Calculated properties

[rev-vdW-DF2] elementary step SiH₃CH₃* ⟶ CH₃* + SiH₃* on Mo₃Si(110) (Si termination) precovered with 3.7 PF₃/nm², slab cell with a surface area of 1.35 nm² (remark: the layer rearranges into a higher form than its reference, and a lower one may exist): C-Si distance in the transition state (breaking bond) = 2.25 Å, magnitude of the transition state's imaginary frequency (rigid slab) = 275 cm-1, net Bader charge on the adsorbate in the transition state = -0.48 e, zero-point correction to the forward barrier = -0.05 eV
[rev-vdW-DF2] reaction SiH3CH3* → CH3* + SiH3* on Si-terminated tetragonal MoSi2(112) precovered with 3.6 (Cp) per nm², slab cell with a surface area of 1.65 nm² (remark: the barrier may be too high, as the path starts above the reactants' lowest state; the layer rearranges into a higher form than its reference, and a lower one may exist; the search may have missed a lower arrangement of the layer): C-Si distance in the transition state (breaking bond) = 2.15 Å, magnitude of the transition state's imaginary frequency (rigid slab) = 319 cm-1, net Bader charge on the adsorbate in the transition state = -0.26 e, zero-point correction to the forward barrier = -0.08 eV
[rev-vdW-DF2] reaction cyclo[C(CH3)(Si)CHCHCHCH]* → (MeCp)* + Si* on Sc/Si-terminated ScSi(010) (axes c < a < b): C-Si distance in the transition state (breaking bond) = 2.17 Å, magnitude of the transition state's imaginary frequency (rigid slab) = 18 cm-1, net Bader charge on the adsorbate in the transition state = -1.14 e, zero-point correction to the forward barrier = -0.02 eV